Compound  Case  Functional  Remark  ¹⁷O C_Q [MHz]
InGaZnO4 quenched into the amorphous state at 3 K ps⁻¹  O atom (bonded to 1 In, 1 Ga and 1 Zn at 1.85 to 2.19 Å), non-defective cell, melt-quench realization 8  LAK on r²SCAN geometries  such values missed their lab check; a learned potential made the glass  5.20